Computed values

Calculations on the lutetium gold tantalum oxide Lu3AuTa12O36 (Pm) with r2SCANh yield a formation energy per atom of -3.07 eV/atom.

With an optimally tuned hybrid (PBE-based), we obtain for Sc2BiSbO8 (Imm2) a tuned short-range Hartree–Fock exchange fraction of 27.1 % and a Wannier function spread (tuning orbital) of 1.00 Å².

With r²SCAN, we obtain for ZnB6N6 (P-62m) a formation energy per atom of -1.19 eV/atom.

Calculations on the In-Al-Bi compound InAlBi2 (I-42d) with r2SCAN+rVV10 yield an atomic volume of 34.7 Å³ per atom.

With r2SCAN+rVV10, we obtain for the strontium palladium selenide Sr4PdSe3 (Cmcm) a magnetic moment per atom of 0.00 μB/atom.

With r2SCAN+rVV10, we obtain for Ag6SO8SeF2 (F-43m) a magnetic moment per atom of 0.00 μB/atom.

Calculations on the barium silver phosphide Ba2AgP (R-3m) with DD-RSH-CAM with spin-orbit coupling yield a theoretical E_gap of 1.29 eV.

With HSE06, we obtain for the manganese gallium oxide MnGaO3 (C2/m) a theoretical minimum vertical gap between the valence and conduction bands of 2.90 eV, a ρ of 5.18 g/cm3 and an E_compound − E_competing phases of 19 meV atom⁻¹.

With r²SCAN, we obtain for V_Cu (q = 0) in Sc-Cu-Au compound Sc4CuAu3 (Im-3m) (Cu-rich conditions) an E_f of 0.86 eV.

Calculations on the (130) face of Ag2LiCs3TeS2 (Cmcm) with r2SCAN+rVV10 yield a semi-local DFT electron affinity (EA) of 1.54 eV and a semilocal IP of 2.97 eV.

Calculations on the (001) face of tungsten telluride W2Te3 (C2/m) with rev-vdW-DF2 yield an electron work function of 4.18 eV.

Calculations on the Co-Ni compound Co7Ni2 (P-31m) with r²SCAN yield an atomic volume of 10.7 Å³ per atom.

With r²SCAN, we obtain for the barium niobium oxide Ba7Nb6O21 (R-3m) an atomic volume of 14.2 Å³ per atom.

Calculations on AgAuInGaO4 (P21/m) with HSE06 yield a theoretical minimum vertical gap between the valence and conduction bands of 1.62 eV, a theoretical SOC-corrected band gap of 1.27 eV, a ρ of 8.58 g/cm3 and an E_compound − E_competing phases of 50 meV atom⁻¹.

With r²SCAN, we obtain for titanium triselenide (TiSe3) (P21/m) a magnetic moment per atom of 0.00 μB/atom.

With HSE06, we obtain for the magnesium zinc oxide Mg2ZnO3 (P-3m1) a formation energy per atom of -2.34 eV/atom.

With r²SCAN, we obtain for the lutetium iron phosphide LuFe4P2 (P42/mnm) a theoretical E_gap of 0.00 eV.

With r²SCAN, we obtain for the titanium nickel hydride TiNiH3 (Cmcm) a K_0 of 164 GPa.

Calculations on the mercury iridium bromide Hg3IrBr9 (P-3) with r2SCAN+rVV10 yield a K_0 of 18 GPa.

Calculations on CsRaBiTeO6 (P42/mmc) with PBEsol yield an atomic volume of 15.9 Å³ per atom.

With r²SCAN, we obtain for WTi15CuY15O56 (R-3m) an atomic volume of 11.7 Å³ per atom.

With r²SCAN, we obtain for Ir4Ru4Pr3CsSi8 (P4/mmm) a K_0 of 90 GPa.

Calculations on the (111) face of lutetium protactinium nitride LuPa3N4 (P4/nmm) with r²SCAN yield a surface energy γ of 1.79 J/m2.

With PBEsol, we obtain for KCu5Si3 (Cmcm) a magnetic moment per atom of 0.00 μB/atom.